## the gas-phase protolysis Mo(CH2CHCH2)4 + HCOOH → Mo(CH2CHCH2)3(HCOO) + CH3CHCH2
ωB97X-D3(BJ) results
length of the reacting Mo–C bond in the first reactant: 2.29 angstrom
Mayer bond order of the reacting Mo-C bond in the first reactant: 1.93
Hirshfeld charge of Mo in the first reactant: 0.48 e
internuclear distance of the reacting H–O bond in the second reactant: 0.97 angstrom
second-reactant Mayer bond order for the H–O bond that undergoes reaction: 0.95